Q: What does r2SCAN+rVV10 give for Cs2KAuF6 in P4/mmm, no. 123?
A: The energy of formation is -2.36 eV per atom.

Task: estimate the GGA-PBE result for Nb5Rh in P63/mmc, no. 194.
Answer: calculated band gap 0.00 eV